Ba2MgTe2F2 (P-4m2) by DFT (r2SCAN) => E_form -2.72 eV atom⁻¹
TiCo2Ni (P4/mmm) by MACE-MPA-0 (machine-learned potential) => E_form -0.36 eV atom⁻¹